Computed values

crystal & space group & theory & modulus of elasticity in shear [GPa] & Young modulus [GPa] \\
\hline
Ca3Al2P4 & C2/c & DFT-r2SCAN & 39 & 98 \\
Zr2CoSi2 & C2/m & r2SCAN+rVV10 & 108 & 266 \\
α-TiO & C2/m & DFT-r2SCAN & 122 & 305 \\
ZnPt2Ni & Cmmm & DFT-r2SCAN & 84 & 222 \\
IrSrBa2 & Immm & r2SCAN+rVV10 & 9 & 23 \\
Cd2SrCl6 & P-31m & r2SCAN+rVV10 & 12 & 33 \\
huebnerite WMnO4 & - & r2SCAN+U & 55 & 145 \\
Mn2CuO6 & P-31m & r2SCAN+U+rVV10 & 79 & 205 \\
Zn2As2O7 & C2/c & DFT-r2SCAN & 41 & 106 \\
Nb4Cu8BiY3Sr8O32 & P1 & r2SCAN+U & 70 & 177 \\
Gd3InO & Pm-3m & DFT-r2SCAN & 48 & 121 \\
AlSrSiN3 & Pmn2_1 & r2SCAN+rVV10 & 103 & 257 \\
Ti15CuS32 & Cm & DFT-r2SCAN & 30 & 75 \\
Pt8Ac3Na & R3m & DFT-r2SCAN & 51 & 136 \\
TeOF2 & P2_1 & r2SCAN+rVV10 & 17 & 43 \\
WTaAgO6 & R3 & r2SCAN+U & 29 & 82 \\